{"formula": "C10H6F4I2N2S", "sg": "P-1", "xc": "r²SCAN+rVV10", "electron effective mass at 10° from c* [mₑ]": 2.6, "electron effective mass along a direction 21° from [100] [mₑ]": 4.1, "electron mass 22° off the [1−10] direction [mₑ]": 12}
{"formula": "Ti5Cr5La9CaO30", "sg": "#1", "xc": "r²SCAN+U", "electron effective mass along a direction 8° from [100] [mₑ]": 12, "effective mass of electrons at an angle of 8° to the crystallographic b axis [mₑ]": 22}
{"formula": "4H-SnS2", "sg": "P63mc", "xc": "r²SCAN+rVV10", "electron effective mass in the ab plane [mₑ]": 0.36, "electron mass parallel to the c-axis [mₑ]": 0.63}
{"formula": "ZrMnO4", "sg": "#13", "xc": "r²SCAN+U", "conduction-band effective mass along the [10−1] axis [mₑ]": 1.2, "electron mass 4° off the [101] direction [mₑ]": 2.3, "conduction-band effective mass along b [mₑ]": 5.2}
{"formula": "MnRbICl2", "sg": "#11", "xc": "r²SCAN+U+rVV10", "conduction-band effective mass along b [mₑ]": 4.6, "electron mass 12° off the [10−1] direction [mₑ]": 17, "electron mass 4° off the [101] direction [mₑ]": 25}
{"formula": "Cs2Al2O9As2", "sg": "#2", "xc": "r2SCAN", "effective mass of conduction electrons along a direction inclined 13° to the reciprocal lattice vector a* [mₑ]": 0.47, "electron effective mass at 23° from the normal to the ac plane [mₑ]": 0.49, "electron mass 18° off the [01−1] direction [mₑ]": 0.53}
{"formula": "BaPb2(CO3)2F2", "sg": "R-3m", "xc": "r²SCAN+rVV10", "electron effective mass in the ab plane [mₑ]": 1.0, "electron mass parallel to the c-axis [mₑ]": 2.8}
{"formula": "FeCa4N4", "sg": "#73", "xc": "r2SCAN", "conduction-band effective mass along b [mₑ]": 3.5, "electron effective mass along the a axis [mₑ]": 6.9, "electron mass parallel to the c-axis [mₑ]": 18}